First-principles data

crystal  space group  case  functional  remark  result
Ru3Rh  P-6m2  -  MACE-MPA-0 (machine-learned potential)  -  ΔHf 0.01 eV per atom
AgInSn  F-43m, cubic  Ga dopant on an In site, 1 of 8 replaced  HSE06  doubtful: it includes the strain energy of another functional's geometry  substitutional energy 0.24 eV